Computed values

Within DFT (PBEsol), NaAuI2 in P63/mmc is found to have a C<sub>33</sub> of 46.44 GPa, a C<sub>44</sub> of 1.01 GPa, a Hill-averaged Poisson ratio of 0.399, an aggregate compressional wave velocity V<sub>P</sub> of 1.696 km/s, a transverse elastic wave velocity in the polycrystal of 0.694 km/s and a Debye temperature from elastic constants of 67.33 K.